DFT results

| Formula | Space group | Case | Method | Remark | Result |
|---|---|---|---|---|---|
| 1T-MnSe2 | - | biaxially strained by +1.5% in the (0001) plane | PBEsol+DMFT | - | largest lasting moment of a d shell in the paramagnet 3.167 μB; largest instantaneous moment of a d shell 3.401 μB |
| Ba2PI | No. 160 | - | r2SCAN | - | mean electron mass 0.61 m_e |
| Mg2Ga3AlO8 | No. 160 | biaxially strained by -1.5% in the (0001) plane | r2SCAN | - | strain normal to the (0001) plane 0.937 % |
| BaMgN12 | No. 22 | - | r2SCAN | doubtful: the cell and its end members may not have kept one structure | energy of mixing from BaN6 and MgN6 in the Fddd structure 38.59 meV/atom |